{"compound": "loss of one H atom from adsorbed CH₂C(C)CH to the Mo(111) surface, leaving CHC(C)CH* and H*", "method": "rev-vdW-DF2", "remark": "this method missed its lab check", "activation barrier relative to the adsorbed reactant [eV]": 0.77}
{"compound": "the reaction Al(iPr-amd)Cl2* → Al(iPr-amd)Cl* + Cl* on Al-terminated θ-CuAl2(001)", "system": "iPr-amd: N,N'-diisopropylacetamidinate", "method": "rev-vdW-DF2", "remark": "this method missed its lab check", "activation barrier relative to the adsorbed reactant [eV]": 0.32, "E_TS relative to the gas-phase reactant [eV]": -0.98}
{"compound": "the reaction H2* → 2 H* on Ru(0001) precovered with 7.9 H per nm²", "system": "1.02 nm² cell", "method": "optB88-vdW//rev-vdW-DF2", "remark": "the same calculation in rev-vdW-DF2 missed its lab check on clean surfaces' barriers", "activation barrier relative to the adsorbed reactant [eV]": 0.17, "activation barrier for the back reaction starting from separately adsorbed products [eV]": 0.76, "E_TS relative to the gas-phase reactant [eV]": -0.29, "change in transition-state energy from the clean surface, with both energies relative to the gas [eV]": 0.10}
{"compound": "reaction Ta((CH3)3CN)(NH)* → Ta((CH3)3CNH)N* on N-terminated ε-TaN(10-11)", "method": "optB88-vdW//rev-vdW-DF2", "remark": "the same calculation in rev-vdW-DF2 missed its lab check", "activation barrier relative to the adsorbed reactant [eV]": 2.07}